DFT results

- 4H-SiC (P6₃mc), vacancy–C defect pair (VSi–CSi), ground-state configuration in each charge state: DD-r2SCAN (remark: the spin is unsure; not checked against measurements) transition level above valence band (-1/-2) 2.53 eV, pressure coefficient of the transition level's height above the valence band (-1/-2) 6 meV/GPa, pressure coefficient of the transition level's depth below the conduction band (-1/-2) -3 meV/GPa
- amorphous InGaO_x (In/Ga = 1/5), O atom (bonded to 3 Ga; 2.69 Å from the defect) at an O vacancy with one H 3.0 Å away (charge -1; as H on metal; the missing O was bonded to 3 Ga; the metals nearest to the vacant site are Ga at 1.4 Å, Ga at 1.7 Å, Ga at 2.2 Å, Ga at 3.5 Å and Ga at 3.5 Å): DFT (r2SCAN) (remark: such values missed their lab check; a learned potential made the glass; metals trap two of the electrons, and in HSE06 such forms are almost never as stable as charge +1; includes a lasting rearrangement of the glass) quadrupole coupling C_Q of ¹⁷O 3.83 MHz, field-gradient asymmetry η 0.30
- decomposition of surface-bound CH₃CH₂I to surface-bound CH₂CH₂I and H on Rh(111) with 3.0 coadsorbed CH₂CHCH₂ per nm², simulation cell of 1.01 nm² in the surface plane: RPBE//rev-vdW-DF2 (remark: any barrier to entering the layer is left out) energy of the transition state relative to the gas-phase reactant 1.96 eV
- corundum (Al₂O₃), Ru substituting for Al (RuAl), charge 0, spin 1/2, about C3 symmetry, nucleus: Al with 6 O at 1.85 to 1.99 Å, 3.54 Å from the atom with the most spin, mean of 3 alike: hybrid DFT (HSE06) (remark: the isotropic part lacks core polarization) principal ²⁷Al hyperfine value (smallest in size) 2.13 MHz, principal ²⁷Al hyperfine value (middle in size) 2.24 MHz, principal ²⁷Al hyperfine value (largest in size) 4.22 MHz
- amorphous multicomponent oxide with In, Ga and Zn cations in a mole ratio of 1:2:1, O atom (bonded to 2 In and 2 Ga; 3.54 Å from the defect) at an O vacancy holding two H (charge +2; as one H on metal and a hydroxyl; the missing O was bonded to 2 In, 1 Ga and 1 Zn; nearest metals Zn at 2.0 Å, In at 2.2 Å, In at 2.3 Å, Ga at 2.5 Å and In at 3.4 Å): DFT (r2SCAN) (remark: not checked against measurements; a learned potential made the glass; without the cell's charged background, about 0.2 eV higher per unit of positive charge; with the core hole its sign may differ) initial-state O 1s binding-energy shift (relative to its element's mean in the defect-free film) 0.24 eV, initial-state O 1s binding-energy shift (relative to the same atom without the defect) 0.12 eV
- freestanding anatase-phase (I41/amd) TiO₂ nanosheet with (101) faces and 6 cation layers, p(2×1), clean surfaces, 1 substitutional Sr at Ti sites with 1 O vacancy per 39 Å² cell, dopants in the surface cation layer: one-shot HSE06 on r2SCAN+rVV10 orbitals and geometries (remark: not checked against measurements; includes a lasting rearrangement of the host; one-shot gaps come out too wide in this compound; the k-mesh can miss a band edge) electron affinity (face near the dopants) 2.21 eV, electron affinity (far face) 4.24 eV, calculated band gap (counting any surface states) 4.1 eV
- an adlayer of Al(CH3) on Ir(100), 1.19 nm² cell: RPBE//rev-vdW-DF2 (remark: not checked against measurements) mean formation energy per adsorbate (0.8 per nm², against Al(s), CH4(g) and H2(g)) -1.83 eV, mean formation energy per adsorbate (6.7 per nm², against Al(s), CH4(g) and H2(g)) -1.84 eV, mean formation energy per adsorbate (8.4 per nm², against Al(s), CH4(g) and H2(g)) -1.50 eV, mean formation energy per adsorbate (9.2 per nm², against Al(s), CH4(g) and H2(g)) -1.29 eV, mean formation energy per adsorbate (10.1 per nm², against Al(s), CH4(g) and H2(g)) -1.12 eV
- 2×1-reconstructed Ge(001), otherwise H-terminated, reaction GeH2* → Ge* + H2(g) (elimination from an adsorbed fragment; the group's H leaves with one of its own H atoms) bridging the two atoms of one dimer (Ge and Ge), 2.56 nm² slab cell: transition-state theory on rev-vdW-DF2//r2SCAN+rVV10 (remark: not checked against measurements; the surface rearranged as it relaxed) log10 of the rate constant of crossing the barrier in s⁻¹ (300 °C) 5.5, log10 of the rate constant of crossing the barrier in s⁻¹ (400 °C) 6.7, log10 of the rate constant of crossing the barrier in s⁻¹ (500 °C) 7.5
- hydroxylated anatase TiO2(001), with 4.7 terminal OH per nm², Cl atom (bonded to Mo) of intact adsorbed MoO2Cl2, coverage 0.78 per nm²: PBEsol ΔSCF on r2SCAN+rVV10 geometries (remark: its lab check passed, but had no case like this; the real surface's full reconstruction is left out) core-level Cl 2p3/2 binding energy (from the vacuum level of the adsorbate-free surface, calibrated to one measured line) 204.92 eV
- F at the (11-24)[1-100] symmetric tilt grain boundary of hcp Ru, replacing Ru at the most open boundary site, coverage of one solute atom per 0.65 nm²: DFT (r2SCAN) (remark: this method missed its lab check; the solute relaxes over 1 Å off that site) segregation energy from a substitutional site in bulk Ru (negative if bound) -1.45 eV
- octafluorocyclobutane adsorbed on bare TiN(111), ending in Ti, coverage 1.08 per nm², intact: rev-vdW-DF2 (remark: the same calculation in r2SCAN+rVV10 missed its lab check; at best metastable, as a reacted form is lower in r2SCAN+rVV10) adsorption energy (negative if bound) -0.24 eV
- Bi solute atom in the [001]-tilt Σ5 (310) symmetric grain boundary of bcc Mo, one impurity atom per 0.78 nm²: DFT (PBEsol) (remark: the same calculation in r2SCAN missed its lab check) segregation energy from a substitutional site in bulk Mo (negative if bound) (most stable site) -1.27 eV
- amorphous multicomponent oxide with In, Ga and Zn cations in a mole ratio of 4:1:1, random O atom, no defects: r2SCAN with a full core hole (remark: such values missed their lab check; a learned potential made the glass) onset of the O K-edge absorption (where the cross-section reaches 0.25 Mb, with 1 eV broadening, calibrated to ZnO's measured peak, mean over the 3 sites where it's bonded to 2 In and 2 Zn) 532.06 eV, onset of the O K-edge absorption (where the cross-section reaches 0.25 Mb, with 1 eV broadening, calibrated to ZnO's measured peak, mean over the 6 sites where it's bonded to 3 In) 531.21 eV, onset of the O K-edge absorption (where the cross-section reaches 0.25 Mb, with 1 eV broadening, calibrated to ZnO's measured peak, mean over the 4 sites where it's bonded to 3 In and 1 Ga) 532.03 eV, onset of the O K-edge absorption (where the cross-section reaches 0.25 Mb, with 1 eV broadening, calibrated to ZnO's measured peak, mean over the 12 sites where it's bonded to 3 In and 1 Zn) 531.68 eV, onset of the O K-edge absorption (where the cross-section reaches 0.25 Mb, with 1 eV broadening, calibrated to ZnO's measured peak, mean over the 8 sites where it's bonded to 4 In) 531.49 eV, onset of the O K-edge absorption (where the cross-section reaches 0.25 Mb, with 1 eV broadening, calibrated to ZnO's measured peak, mean over the 3 sites where it's bonded to 1 In, 1 Ga and 1 Zn) 532.25 eV
- atomic I on Si-terminated tetragonal WSi₂(112) with 6.4 I per nm² preadsorbed, simulation cell of 1.24 nm² in the surface plane: r2SCAN+rVV10//rev-vdW-DF2 (remark: the same calculation in rev-vdW-DF2 missed its lab check on clean surfaces; the surface itself rearranges) adsorption energy (negative if bound) -2.12 eV, change in adsorption energy from the clean surface (positive if weaker) 0.72 eV
- Al₂O₃/GaN(0001) interface, N vacancy with added O (charge +1; 1.5 Å into the GaN from the interface at the Ga face (0001) of GaN; nearest its centre are O at 0.0 Å, Ga at 2.0 Å and Ga at 2.0 Å) in a stack: PBEsol on HSE06 geometries (remark: atoms' shifts narrowly missed their lab check; one small model of the interface; the glass has partly ordered) initial-state Ga 2p binding-energy shift caused by the defect (mean over 3 atoms 2.0 Å from the defect's centre) 0.75 eV, initial-state Ga 2p binding-energy shift caused by the defect (one atom 2.1 Å from the defect's centre) 0.76 eV, initial-state O 1s binding-energy shift caused by the defect (one atom 3.0 Å from the defect's centre) 0.46 eV, initial-state O 1s binding-energy shift caused by the defect (one atom 3.1 Å from the defect's centre) 0.48 eV, initial-state N 1s binding-energy shift caused by the defect (one atom 3.1 Å from the defect's centre) 0.46 eV, initial-state N 1s binding-energy shift caused by the defect (mean over 8 atoms 3.2 Å from the defect's centre) 0.46 eV
- aluminum nitride AlN, Co substituting for Al (CoAl), charge 0, spin 2, about Cs symmetry, nucleus: N with 3 Al at 1.88 to 1.91 Å and 1 Co at 1.93 Å, 1.93 Å from the atom with the most spin, mean of 3 alike: r2SCAN on HSE06 geometries (remark: in a test radical the isotropic part was over 25% off the all-electron value) isotropic ¹⁴N hyperfine coupling a 6.69 MHz, axial ¹⁴N hyperfine coupling b (A∥ = a + 2b) 1.50 MHz